According to r2SCAN+rVV10, the etch step CH3F(g) → CH3 (on 1 O) + F (on 3 Y) (CH3F breaking its C-F bond) on pristine bixbyite Y₂O₃(111) (1.94 nm² surface cell) (remark: charges from the smooth valence density) has a Bader charge of the reacting Y atom at the transition state of 2.22 e, a Bader charge of the reacting O atom at the transition state of -1.30 e, a Bader charge of the reacting C atom at the transition state of 0.00 e and a Bader charge of the reacting F atom at the transition state of -0.75 e.